{"formula": "a-SiO2 slab with 4.1 surface OH per nm²", "case": "bis(acetylacetonato)dicarbonylruthenium adsorbed on a full inhibitor layer of acetic acid (bound by AcOH + OH* → C2H3O2* + H2O; 3.4 per nm²), less one molecule per cell,, 1.45 nm² surface unit cell, gas-phase pressure of 10 Pa", "xc": "transition-state theory on optB88-vdW//r2SCAN+rVV10", "remark": "not checked against measurements; one patch of a glass that a learned potential made; the slab has a lower form; with estimated vibrations", "log10 of the equilibrium fractional coverage by the intact molecule, ignoring reactions (250 °C)": -3.4}
{"formula": "a-Al2O3 slab with 7.2 surface OH per nm²", "case": "MoO2Cl2 adsorbed on a full inhibitor layer of benzotriazole (bound by benzotriazole + OH* → C6H4N3* + H2O; 3.6 per nm²), less one molecule per cell,, 1.11 nm² surface unit cell, gas-phase pressure of 10 Pa", "xc": "transition-state theory on optB88-vdW//r2SCAN+rVV10", "remark": "not checked against measurements; one patch of a glass that a learned potential made; the slab has a lower form; with estimated vibrations", "log10 of the equilibrium fractional coverage by the intact molecule, ignoring reactions (400 °C)": -4.4}
{"formula": "a-Si3N4 surface bearing 4.3 NH2 groups and 4.3 NH groups per nm²", "case": "bis(ethylcyclopentadienyl)ruthenium adsorbed on a full inhibitor layer of acetylacetone (enol) (bound by Hacac + NH2* → C5H7O2* + NH3; 3.4 per nm²), 1.16 nm² surface unit cell, gas-phase pressure of 10 Pa", "xc": "transition-state theory on HSE06-D3(BJ)//r2SCAN+rVV10", "remark": "not checked against measurements; one patch of a glass that a learned potential made; the slab has a lower form; with estimated vibrations", "log10 of the equilibrium fractional coverage by the intact molecule, ignoring reactions (250 °C)": -7.8}
{"formula": "pristine Ru(0001)", "case": "HfI4 adsorbed on a full inhibitor layer of (dimethylamino)trimethylsilane (bound by SiMe3(NMe2) → SiC5H14N* + ½ H2; 1.9 per nm²), 1.57 nm² surface unit cell, gas-phase pressure of 10 Pa", "xc": "transition-state theory on rev-vdW-DF2//r2SCAN+rVV10", "remark": "not checked against measurements; with estimated vibrations", "log10 of the equilibrium fractional coverage by the intact molecule, ignoring reactions (250 °C)": -11.3}
{"formula": "pristine Cu(111)", "case": "tetrakis(ethylmethylamido)hafnium adsorbed on a full inhibitor layer of butanethiol (bound by BuSH → C4H9S* + ½ H2; 6.1 per nm²), less one molecule per cell,, 1.48 nm² surface unit cell, gas-phase pressure of 10 Pa", "xc": "transition-state theory on rev-vdW-DF2//r2SCAN+rVV10", "remark": "not checked against measurements; with estimated vibrations", "log10 of the equilibrium fractional coverage by the intact molecule, ignoring reactions (250 °C)": -11.9}
{"formula": "pristine Mo(110)", "case": "MoO2Cl2 adsorbed on a full inhibitor layer of aniline (bound by aniline → C6H6N* + ½ H2; 2.6 per nm²), 1.54 nm² surface unit cell, gas-phase pressure of 10 Pa", "xc": "transition-state theory on rev-vdW-DF2//r2SCAN+rVV10", "remark": "not checked against measurements; the adsorbed precursor is ionized, so this holds only at about one per cell; with estimated vibrations", "log10 of the equilibrium fractional coverage by the intact molecule, ignoring reactions (400 °C)": -6.1}
{"formula": "bare W(110)", "case": "HfI4 adsorbed on a full inhibitor layer of 3-hexyne (bound by hexyne → C6H9* + ½ H2; 3.4 per nm²), less one molecule per cell,, 1.48 nm² cell, gas at 10 Pa", "xc": "transition-state theory on r2SCAN+rVV10", "remark": "not checked against measurements; with estimated vibrations", "log10 of the equilibrium fractional coverage by the intact molecule, ignoring reactions (250 °C)": -7.0}
{"formula": "hydroxylated monoclinic ZrO2(-111), with 4.5 bridging OH per nm²", "case": "trimethoxy(propyl)silane adsorbed, 1.33 nm² cell, gas at 10 Pa", "xc": "transition-state theory on ωB97M-V//r2SCAN+rVV10", "remark": "not checked against measurements; includes a rearrangement of the surface", "log10 of the equilibrium fractional coverage by the intact molecule, ignoring reactions (250 °C)": 0.0}
{"formula": "a-HfO2 slab with 6.7 surface OH per nm²", "case": "tetrakis(dimethylamido)hafnium adsorbed on a full inhibitor layer of 1,3-dimethylimidazol-2-ylidene (bound by IMe + H* → C5H9N2*; 0.8 per nm²), 1.19 nm² surface unit cell, gas-phase pressure of 10 Pa", "xc": "transition-state theory on rev-vdW-DF2//r2SCAN+rVV10", "remark": "not checked against measurements; crowded by its periodic images; one patch of a glass that a learned potential made; with estimated vibrations", "log10 of the equilibrium fractional coverage by the intact molecule, ignoring reactions (250 °C)": -6.4}
{"formula": "clean (100) surface of TiN", "case": "MoF6 adsorbed on a full inhibitor layer of acetic acid (bound by AcOH → C2H3O2* + ½ H2; 5.6 per nm²), less one molecule per cell,, 1.78 nm² surface unit cell, gas-phase pressure of 10 Pa", "xc": "transition-state theory on rev-vdW-DF2//r2SCAN+rVV10", "remark": "not checked against measurements; with estimated vibrations", "log10 of the equilibrium fractional coverage by the intact molecule, ignoring reactions (400 °C)": 0.0}
{"formula": "a-Ta2O5 slab with 4.7 surface OH per nm²", "case": "H2O adsorbed on a full inhibitor layer of butanethiol (bound by BuSH + OH* → C4H9S* + H2O; 3.1 per nm²), 1.27 nm² surface unit cell, gas-phase pressure of 10 Pa", "xc": "transition-state theory on rev-vdW-DF2//r2SCAN+rVV10", "remark": "r2SCAN+rVV10 missed its lab check on layers' densities and losses; one patch of a glass that a learned potential made; the slab has a lower form", "log10 of the equilibrium fractional coverage by the intact molecule, ignoring reactions (250 °C)": -5.4}